Heusler Cu2TiIn; HSE06; density: 7.99 g/cm3; ΔE vs. competing phases: -6 meV per atom
BiRh2Te3 (P21, monoclinic); r2SCAN; density: 9.49 g/cm3; ΔE vs. competing phases: 22 meV per atom; cohesive energy: 3.75 eV/atom; electronic density of states at the Fermi level N(EF): 0.63 per eV per atom
Sr4TiO6 (R-3c, rhombohedral); r2SCAN; density: 5.04 g/cm3; ΔE vs. competing phases: 60 meV per atom; cohesive energy: 5.78 eV/atom
Ru3B (P-31m); r2SCAN; density: 10.71 g/cm3; ΔE vs. competing phases: 319 meV per atom; cohesive energy: 6.11 eV/atom; electronic density of states at the Fermi level N(EF): 1.02 per eV per atom
Hf2CuZnGe2 (P42/mmc, tetragonal); r2SCAN; density: 10.72 g/cm3; ΔE vs. competing phases: -20 meV per atom; cohesive energy: 4.84 eV/atom; electronic density of states at the Fermi level N(EF): 0.22 per eV per atom
Y3NiPd (R-3, rhombohedral); r2SCAN; density: 6.09 g/cm3; ΔE vs. competing phases: 28 meV per atom; cohesive energy: 4.72 eV/atom; electronic density of states at the Fermi level N(EF): 1.05 per eV per atom
CsBaSr2Mg7Al9N16 (P1, triclinic); r2SCAN; density: 3.96 g/cm3; ΔE vs. competing phases: 11 meV per atom; cohesive energy: 4.77 eV/atom
Li2AgSc3S6 (P31m, trigonal); r2SCAN; density: 3.10 g/cm3; ΔE vs. competing phases: 25 meV per atom; cohesive energy: 4.78 eV/atom
Sr3AcAl8 (Pmma, orthorhombic); r2SCAN; density: 3.84 g/cm3; cohesive energy: 3.45 eV/atom; electronic density of states at the Fermi level N(EF): 0.303 per eV per atom
LT-LiCoO2; r2SCAN; density: 5.14 g/cm3; ΔE vs. competing phases: -51 meV per atom; cohesive energy: 4.75 eV/atom [measured: LiCoO2 (layered, R-3m): density = 5.1 g/cm³ (theoretical density)]
Sc39N34 (P-3m1, trigonal); r2SCAN; density: 4.12 g/cm3; ΔE vs. competing phases: 17 meV per atom; cohesive energy: 6.41 eV/atom; electronic density of states at the Fermi level N(EF): 0.16 per eV per atom
ThPt12 (I4/mmm, tetragonal); PBEsol; density: 19.84 g/cm3; electronic density of states at the Fermi level N(EF): 1.02 per eV per atom
VIr4Zn3 (Pmmn, orthorhombic); r2SCAN; density: 15.56 g/cm3; ΔE vs. competing phases: 50 meV per atom; cohesive energy: 5.07 eV/atom; electronic density of states at the Fermi level N(EF): 0.32 per eV per atom
CsTe2O6 (R-3m, rhombohedral); r2SCAN; density: 5.66 g/cm3; ΔE vs. competing phases: -98 meV per atom; cohesive energy: 3.76 eV/atom
K2FeGeSi2O9 (P-1, triclinic); r2SCAN+U; density: 3.46 g/cm3; ΔE vs. competing phases: 54 meV per atom
Sr2LaVO3N2 (P21/c, monoclinic); r2SCAN; density: 5.42 g/cm3; ΔE vs. competing phases: 5 meV per atom; cohesive energy: 5.85 eV/atom
VMo (Pm-3m); r2SCAN; density: 8.54 g/cm3; cohesive energy: 5.28 eV/atom; electronic density of states at the Fermi level N(EF): 0.612 per eV per atom
BiAsO3 (P-1); r2SCAN+rVV10; density: 6.63 g/cm3; cohesive energy: 4.12 eV/atom
NaZr2CH2 (P-3m1, trigonal); r2SCAN+rVV10; density: 4.38 g/cm3; ΔE vs. competing phases: 200 meV per atom; cohesive energy: 4.82 eV/atom; electronic density of states at the Fermi level N(EF): 0.34 per eV per atom
Ni2VRe2AsO14 (P-31c, trigonal); r2SCAN+U+rVV10; density: 5.78 g/cm3; ΔE vs. competing phases: 51 meV per atom
Sc2Rh3Cd2 (I4/mmm, tetragonal); r2SCAN; density: 8.65 g/cm3; ΔE vs. competing phases: 37 meV per atom; cohesive energy: 4.49 eV/atom; electronic density of states at the Fermi level N(EF): 0.32 per eV per atom
Ga19BiAs20 (I-4, tetragonal); r2SCANh; density: 5.42 g/cm3
ZnIn2Se4 (Fd-3m, cubic); r2SCAN+rVV10; density: 5.91 g/cm3; ΔE vs. competing phases: 27 meV per atom; cohesive energy: 3.24 eV/atom [measured: ZnIn2Se4 (defect chalcopyrite, I-4): density = 5.44 g/cm³]
Mg2CdTeSe2 (Cmc21, orthorhombic); r2SCAN+rVV10; density: 4.29 g/cm3; ΔE vs. competing phases: 56 meV per atom; cohesive energy: 3.23 eV/atom